Calculated properties

Q: What does r²SCAN+rVV10 give for Fd-3m LaRh2(111) on C2/m Ga4GeO8(20-1) (remark: this method failed a lab check: work of separation)?
A: The work of separation is 1.47 J/m².

Q: What does r²SCAN+rVV10 give for the interface between Li (110) and Ti2N (101) (anti-rutile structure)?
A: The work of separation is 2.02 J/m², the work of adhesion (at most twice the metal's surface energy) is 1.10 J/m², the contact angle is 0 degrees and the spacing is 1.75 Å.

Task: estimate the r²SCAN+rVV10 result for Fm-3m PbS(110) on Pm-3m LaAlO3(110).
Answer: work of separation 0.657 J/m², shortest distance across 2.34 Å and interface dipole -0.580 eV

Task: estimate the r²SCAN+rVV10 result for Pm-3m RbHgF3 (100) on Fm-3m BaSe (100).
Answer: work of separation 1.87 J/m², shortest distance across 2.49 Å and interface dipole 0.0825 eV

Task: estimate the r²SCAN+rVV10 result for I4/mmm TiAl3 (001) on Pm-3m ZrIr3 (100).
Answer: work of separation 7.02 J/m², shortest distance across 2.61 Å and contact potential -0.886 eV

Q: What does r²SCAN+rVV10 give for Im-3m Mo(110) on I-42m Ag2ZnSnS4(103) (remark: this method failed a lab check: work of separation)?
A: The work of separation is 2.89 J/m².

Q: What does r²SCAN+rVV10 give for Fm-3m SrO (100) on Cmc2_1 Gd3GaO6 (110)?
A: The work of separation is 1.10 J/m², the shortest distance across is 2.28 Å and the interface dipole is -0.435 eV.

Task: estimate the r²SCAN+rVV10 result for R-3m CuAlO2(01-12) on P63/mmc MoSe2(0001).
Answer: work of separation 0.469 J/m², shortest distance across 3.04 Å and interface dipole 0.00590 eV

Task: estimate the r²SCAN+rVV10 result for F-43m CdTe (111)B on Fm-3m Li2O (111).
Answer: work of separation 0.532 J/m², shortest distance across 2.14 Å and interface dipole 1.06 eV

Q: What does r²SCAN+rVV10 give for the interface between Ir (001) and LaInO3 (100) (orthorhombic perovskite structure) (remark: this method failed a lab check: a work of adhesion's change between two substrates)?
A: The work of separation is 2.43 J/m², the work of adhesion (at most twice the metal's surface energy) is 2.43 J/m² and the contact angle is 108 degrees.

Task: estimate the r²SCAN+rVV10 result for I4_1/a BaWO4 (101) on R-3m Bi2Se3 (0001), fit 2.
Answer: work of separation 0.271 J/m², shortest distance across 3.12 Å and interface dipole -0.463 eV

Q: What does r²SCAN+rVV10 give for Pmmn Ag3Sn (001) on Pbcn W2C (101)?
A: The work of separation is 2.76 J/m², the shortest distance across is 2.31 Å and the contact potential is 0.104 eV.

Q: What does r²SCAN+rVV10 give for I4/mmm Ca4As2O (001) on F-43m InAs (110)?
A: The work of separation is 0.512 J/m², the shortest distance across is 2.94 Å and the interface dipole is -1.36 eV.

Task: estimate the r²SCAN+rVV10 result for Immm K2PtS2 (011) on P6_3mc AlN (10-10).
Answer: work of separation 0.691 J/m², shortest distance across 2.55 Å and interface dipole -2.13 eV

Q: What does r²SCAN+rVV10 give for P6/mmm YCu5(0001) on F-43m BeS(110) (remark: this method failed a lab check: work of separation)?
A: The work of separation is 1.15 J/m².

Q: What does r²SCAN+rVV10 give for the interface between Bi (0001) and TiO2 (001) (anatase structure) (remark: this method failed a lab check: a work of adhesion's change between two substrates)?
A: The work of separation is 0.390 J/m² and the work of adhesion (at most twice the metal's surface energy) is 0.390 J/m².

Task: estimate the r²SCAN+rVV10 result for Im-3m Nb(110) on Cm B4C(010) (remark: this method failed a lab check: work of separation).
Answer: work of separation 4.88 J/m²

Task: estimate the r²SCAN+rVV10 result for Fm-3m Al (111) on Pnma Co2Si (100).
Answer: work of separation 4.34 J/m², shortest distance across 2.25 Å and contact potential 0.0749 eV

Q: What does r²SCAN+rVV10 give for Cmc2_1 K2Se3 (010) on I-4 Cu2ZnSnS4 (001)?
A: The work of separation is 0.840 J/m², the shortest distance across is 2.39 Å and the interface dipole is -2.27 eV.

Q: What does r²SCAN+rVV10 give for Fm-3m TiN(100) on P63/mmc InSe(0001) (remark: this method failed a lab check: work of separation)?
A: The work of separation is 0.520 J/m².

Q: What does r²SCAN+rVV10 give for I4/mmm Y2BiO2(103) on P21/m In6S7(001) (remark: this method failed a lab check: work of separation)?
A: The work of separation is 1.11 J/m².

Q: What does r²SCAN+rVV10 give for P4/nmm Ta2Se (001) on P6_3mc GaN (11-20) (remark: this method failed a lab check: work of separation)?
A: The work of separation is 0.425 J/m².

Q: What does r²SCAN+rVV10 give for Fm-3m ErSb (100) on Fm-3m TaC (100)?
A: The work of separation is 1.27 J/m², the shortest distance across is 2.59 Å and the contact potential is 0.524 eV.

Q: What does r²SCAN+rVV10 give for Pnma NiSi (011) on P2_1/c Ba3P14 (10-1), fit 3 (remark: this method failed a lab check: work of separation)?
A: The work of separation is 0.797 J/m².